DFT-r2SCAN predicts that the point defect Fe_Zr in monoclinic zirconium dioxide (#14) (M_tot = 4 μ_B at q = 0, M_tot = 5 μ_B at q = -1) (remark: the spin is unsure; from an extrapolated curve; such values missed their lab check) has an E(q = 0, R_eq of q = -1) − E(q = 0, R_eq of q = 0) of 0.87 eV and a S_HR in charge state 0, from the geometry of charge state -1 of 21. DFT-r2SCAN predicts that the point defect Pd_Ga in zinc-blende gallium phosphide (#216) (M_tot = 1 μ_B at q = -2, M_tot = 0 μ_B at q = -3) (remark: such values missed their lab check) has an E(q = -2, R_eq of q = -3) − E(q = -2, R_eq of q = -2) of 0.16 eV, a S_HR in charge state -2, from the geometry of charge state -3 of 8.6, an effective phonon energy ħΩ in charge state -2, along the -2/-3 configuration coordinate of 17 meV, an E(q = -3, R_eq of q = -2) − E(q = -3, R_eq of q = -3) of 0.15 eV, a S_HR in charge state -3, from the geometry of charge state -2 of 8.2 and an effective phonon energy ħΩ in charge state -3, along the -2/-3 configuration coordinate of 16 meV. DD-r²SCAN gives a nearest-neighbor In_Hf–H_i pair in monoclinic hafnia (#14) (total magnetic moment 1 μB for q = -1 and 0 μB for q = -2, metastable configuration at q = -1) (remark: one charge is never the lowest (negative U); the pair isn't bound at some charges; such values missed their lab check) an E(q = -1, R_eq of q = -2) − E(q = -1, R_eq of q = -1) of 1.77 eV, a S_HR in charge state -1, from the geometry of charge state -2 of 53, an effective phonon energy ħΩ in charge state -1, along the -1/-2 configuration coordinate of 30 meV, an E(q = -2, R_eq of q = -1) − E(q = -2, R_eq of q = -2) of 2.26 eV, a S_HR in charge state -2, from the geometry of charge state -1 of 55 and an effective phonon energy ħΩ in charge state -2, along the -1/-2 configuration coordinate of 39 meV. DFT-r2SCAN gives the point defect Vac_Zn in zinc-blende ZnSe (#216) (M_tot = 1 μ_B at q = -1, M_tot = 0 μ_B at q = -2) (remark: such values missed their lab check) an E(q = -1, R_eq of q = -2) − E(q = -1, R_eq of q = -1) of 0.10 eV, a S_HR in charge state -1, from the geometry of charge state -2 of 5.1, an effective phonon energy ħΩ in charge state -1, along the -1/-2 configuration coordinate of 11 meV, an E(q = -2, R_eq of q = -1) − E(q = -2, R_eq of q = -2) of 0.12 eV, a S_HR in charge state -2, from the geometry of charge state -1 of 6.2 and an effective phonon energy ħΩ in charge state -2, along the -1/-2 configuration coordinate of 14 meV.